Calculated properties

HSEsol gives a neutral V_{S} center (site 2 of 4) in HgZn3S2Se2 (P3m1, No. 156) (48-atom cell) a calculated max. energy gap near EF of 0.854 eV and a calculated energy gap between occupied and unoccupied states of 0.854 eV.

PBEsol+SOC predicts that a neutral V_{Cu} center (16-fold site) in UCu5 (F-43m, No. 216) (24-atom cell) (remark: doubtful: the cells may be in different spin or electronic states, so their differences needn't come from the stated change) has a net spin magnetization integrated over the cell of 4.618 μ_B.